Simulation summary

PBEsol predicts that NaSr2InI6 (R3) has a bulk elastic modulus of 16 GPa.
HSE06 gives Hg3STe2 (C2) a V/N of 32.1 Å3/atom.